DFT results

Within strained cells' levels (r²SCAN, without spin-orbit coupling), ZrPtSi (F-43m) (temperature: 300, bands: hse06, carriers: holes, doping: 19) is found to have a hole deformation potential of 2.5 eV.
Within strained cells' levels (r²SCAN, without spin-orbit coupling), BaSn3S4 (Pm) is found to have a hole deformation potential of 2.6 eV.
Li4BaSe3 (R-3m) (temperature: 300, bands: hse06, carriers: holes, doping: 19) was studied in strained cells' levels (r²SCAN, without spin-orbit coupling), where its hole deformation potential equals 2.1 eV.
PaCoGe (F-43m) (temperature: 900, bands: hse06, carriers: holes, doping: 19) was studied in strained cells' levels (r²SCAN, without spin-orbit coupling), where its hole deformation potential equals 0.7 eV.
Within strained cells' levels (r²SCAN, without spin-orbit coupling), Au2SbAsTe2 (Cc) (temperature: 600, bands: hse06, carriers: holes, doping: 19) is found to have a hole deformation potential of 2.0 eV.
Within strained cells' levels (r²SCAN, without spin-orbit coupling), YInS2 (R-3m) (temperature: 600, bands: hse06, carriers: holes, doping: 19) is found to have a hole deformation potential of 3.6 eV.
Within strained cells' levels (r²SCAN, without spin-orbit coupling), K2GaAlSn4 (Cc) (temperature: 600, bands: hse06, carriers: holes, doping: 19) is found to have a hole deformation potential of 2.9 eV.
AgScTe2 (P63mc) (temperature: 900, bands: hse06, carriers: holes, doping: 19) was studied in strained cells' levels (r²SCAN, without spin-orbit coupling), where its hole deformation potential equals 2.3 eV.
Within strained cells' levels (r²SCAN, without spin-orbit coupling), Te8S (C2) (temperature: 300, bands: hse06, carriers: holes, doping: 19) is found to have a hole deformation potential of 2.7 eV.
Ba2HgTe3 (Pnma) (temperature: 900, bands: hse06, carriers: holes, doping: 19) was studied in strained cells' levels (r²SCAN, without spin-orbit coupling), where its hole deformation potential equals 0.4 eV.
CsSnSb (P63mc) (temperature: 600, bands: hse06, carriers: holes, doping: 19) was studied in strained cells' levels (r²SCAN, without spin-orbit coupling), where its hole deformation potential equals 1.3 eV.
Within strained cells' levels (r²SCAN, without spin-orbit coupling), ordered Cd0.5Zn0.5Sb (P21/c) is found to have a hole deformation potential of 1.9 eV.
Ba3CaCe3ThAs8 (R-3m) (temperature: 600, bands: hse06, carriers: holes, doping: 19) was studied in strained cells' levels (r²SCAN, without spin-orbit coupling), where its hole deformation potential equals 1.7 eV.
Pb2PoTe (Fd-3m) (temperature: 300, bands: hse06, carriers: holes, doping: 19) was studied in strained cells' levels (r²SCAN, without spin-orbit coupling), where its hole deformation potential equals 2.6 eV.
Na2ZnPbSn4 (Cc) was studied in strained cells' levels (r²SCAN, without spin-orbit coupling), where its hole deformation potential equals 2.0 eV.
Within strained cells' levels (r²SCAN, without spin-orbit coupling), PdAu2Si2Se6 (Pbam) (temperature: 900, bands: hse06, carriers: holes, doping: 19) is found to have a hole deformation potential of 2.4 eV.
Mg2HgTe3 (Fdd2) (temperature: 900, bands: hse06, carriers: holes, doping: 19) was studied in strained cells' levels (r²SCAN, without spin-orbit coupling), where its hole deformation potential equals 1.4 eV.
CuAu3Ga3AlTe8 (P-4) (temperature: 600, bands: hse06, carriers: holes, doping: 19) was studied in strained cells' levels (r²SCAN, without spin-orbit coupling), where its hole deformation potential equals 2.2 eV.
Within strained cells' levels (r²SCAN, without spin-orbit coupling), LiHfPdIn (F-43m) (temperature: 600, bands: hse06, carriers: holes, doping: 19) is found to have a hole deformation potential of 1.2 eV.
Within strained cells' levels (r²SCAN, without spin-orbit coupling), CuAuGa2Te4 (Pc) (temperature: 600, bands: hse06, carriers: holes, doping: 19) is found to have a hole deformation potential of 2.4 eV.
Sn2P2Se6 (R-3) (temperature: 600, bands: hse06, carriers: holes, doping: 19) was studied in strained cells' levels (r²SCAN, without spin-orbit coupling), where its hole deformation potential equals 2.2 eV.
Sc3InTe6 (R3) (temperature: 900, bands: hse06, carriers: holes, doping: 19) was studied in strained cells' levels (r²SCAN, without spin-orbit coupling), where its hole deformation potential equals 2.5 eV.
Ca6Sn2NF (Fm-3m) was studied in strained cells' levels (r²SCAN, without spin-orbit coupling), where its hole deformation potential equals 3.9 eV.
ScInS2 (R-3m) (temperature: 600, bands: hse06, carriers: holes, doping: 19) was studied in strained cells' levels (r²SCAN, without spin-orbit coupling), where its hole deformation potential equals 3.2 eV.